Computed values

## In2O3 in the amorphous state, In atom (bonded to 5 O at 2.07 to 2.22 Å), melt-quench model no. 5, without defects
HSE06 on r2SCAN geometries results
remark: such values missed their lab check, which had only other elements; a learned potential made the glass
quadrupole coupling C_Q of ¹¹⁵In: 127 MHz

## clean β2(2×4) reconstruction of InAs(001), reaction H2S(g) → SH* + H* (dissociative adsorption; SH goes to the In atom and H to the As atom) at a threefold atom at the trench's edge and the dimer atom that it bears (bare In and bare As), surface supercell of 2.96 nm²
r2SCAN+rVV10 results
remark: not checked against measurements
adsorption energy before reaction (negative if bound): -0.66 eV
reaction energy (from the separated reactants to the product): -0.91 eV

## Zn2SnO4 (P4122) with Ce on 3.12% of the Zn sites (7.7×10²⁰ cm⁻³), periodic array of neutral dopants, site beside 4 O, at the undoped r2SCAN lattice, no spin-orbit coupling
LAK on r2SCAN geometries results
remark: the same calculation in HSE06 missed its lab check; the relaxation didn't fully converge
computed change in the band gap on doping (between the host-like band edges): 0.080 eV

## vacancy on the Si site near the interface of the Hf0.5Zr0.5O2/SiO2 layers on Si(001), Si side of interface 1 (upper Si(001) face adjoining SiO2), depth 7.2 Å, site with 4 Si neighbors
HISS results
remark: one site in one model; a nearby site is lower; a lower state of another sort isn't counted; the same calculation in HSE06 missed its lab check
effective correlation energy U (charge +1): 0.58 eV